Calculated properties

| Crystal | Case | Functional | Remark | Result |
|---|---|---|---|---|
| reaction Cu(P(CH3)3)(Cp)* → Cu(P(CH3)3)* + (Cp)* on Al-terminated θ-CuAl2(001) precovered with 16.4 H per nm² | periodic surface cell of 1.83 square nanometres | harmonic transition-state theory on RPBE//rev-vdW-DF2 | the saddle has no imaginary mode on a rigid slab; the surface itself rearranges; may include a further rebuilding of the surface; any barrier to entering the layer is left out; may be too fast, as any rise to the separated fragments isn't counted | common logarithm of the reaction probability per surface collision from the gas phase at 300 °C, layer blocking not included -14.9 |
| Al(N(CH3)2)2Cp adsorbed on Al-terminated NiAl(100) | - | detailed balance with unit sticking on r²SCAN+rVV10//rev-vdW-DF2 | the same calculation in rev-vdW-DF2 missed its lab check on binding energies; an adsorbate's ring lies on the surface, and has nearly left its metal | log10(kd/s⁻¹) for desorption at 200 °C -25.4; log10(kd/s⁻¹) for desorption at 300 °C -16.9; log10(kd/s⁻¹) for desorption at 400 °C -11.0 |
| amorphous ternary oxide containing indium and gallium in a mole ratio of 1 to 5 | Ga atom (neighbours O at 1.86, 1.86 and 1.87 Å; H at 1.53 Å; nearest metal Ga at 2.94 Å; 1.53 Å from the defect) at an O vacancy holding one H (charge -1; as H on metal; the missing O was bonded to 3 Ga; nearest metals Ga at 1.8 Å, Ga at 1.8 Å, Ga at 2.0 Å, Ga at 3.3 Å and Ga at 3.6 Å) | HSE06 on r²SCAN geometries | such values missed their lab check; a learned potential made the glass; metals trap two of the electrons, and in HSE06 such forms are almost never as stable as charge +1; the sign means little, as η is near 1 | ⁷¹Ga quadrupole coupling C_Q (eQV_zz/h) 31.7 MHz; quadrupole asymmetry parameter η 0.98 |
| an Al vacancy near the interface of Si3N4 on the polar faces of Al0.25Ga0.75N | 5.8 Å into the Al0.25Ga0.75N from interface 1, the metal face, (0001), of Al0.25Ga0.75N against Si3N4, at a site bonded to 4 N | HSE06 hybrid DFT | one site in one model | total spin magnetic moment (q = -3) 0.00 μB; d_min(N–N) across the vacancy, q = -3 3.53 Å |
| YF3(010) surface with one added formula unit of YF3 | reaction Y* + 3 F* + SiCl4(g) → YF2Cl(g) + SiFCl3(g) at the added Y atom (originally bonded to 6 F), in-plane supercell area: 1.66 nm2 | RPBE//r²SCAN+rVV10 | r2SCAN+rVV10 missed its lab check on which materials etch | overall reaction energy per atom removed 1.50 eV |
| CH3-functionalized amorphous SiO2 (4.1 Si-CH3 per nm²) | one impact of a neutral 25 eV Kr atom, incident along the normal, on a line that passes 0.98 Å from H 1.2 Å above the top and 1.54 Å from H 1.4 Å above the top, slab temperature 0 K, depth below the host's uppermost atom (above it counts as negative) | r²SCAN molecular dynamics | one trajectory, not a mean; a learned potential made the glass | depth of the impinging particle after 50.8 fs of simulation time -0.87 Å; depth of the impinging particle after 64.5 fs of simulation time -0.25 Å; depth of the impinging particle after 174.6 fs of simulation time 2.62 Å; depth of the impinging particle after 349.4 fs of simulation time 3.03 Å; depth of the impinging particle after 489.4 fs of simulation time 0.47 Å; depth of the impinging particle after 668.7 fs of simulation time -2.82 Å |
| pseudomorphic Al0.25Ga0.75N on GaN(0001) | Ga atom (bonded to 3 N at 1.95 to 2.00 Å; 1.9 Å from the defect's centre; 6.1 Å into the GaN from the interface at the Ga face (0001) of GaN) at an N vacancy (charge 0; spin moment 1 μB; 6.2 Å into the GaN from the interface at the N face (000-1) of GaN) in a stack | r²SCAN ΔSCF on HSE06 geometries | atoms' shifts narrowly missed their lab check; one small model of the interface; the alloy is an ordered stand-in; the mean of any spin-split line | EB(Ga 2p, with defect) − EB(Ga 2p, same atom without defect) -0.25 eV |
| bixbyite indium oxide | yttrium atom occupying an indium lattice site, indium site of C2 point symmetry, charge q = +2, scattering from mobile carriers omitted, [defect] = 1 × 10²⁶ m⁻³, temperature 300 K, relaxation-time approx. | PBEsol (partly with r²SCAN force constants) + T-matrix and Boltzmann transport | the same calculation in r2SCAN missed its lab check on dopants that give free carriers; the defect's scattering is probably a little low | frequency up to which the spectral thermal conductivity integrates to 50% of κ_lat 1.3 THz; phonon mean free path ℓ at which the normalised accumulated κ is 50% 120 nm |